According to HSE12, Li2AlGaSe4 (P-42m) has a theoretical bandgap energy of 2.91 eV.